Calculated properties

Within r2SCAN+rVV10, Pd2SnSe3 (space group P-3m1) is found to have a modulus of elasticity in shear of 21 GPa and a modulus of elasticity in tension of 56 GPa.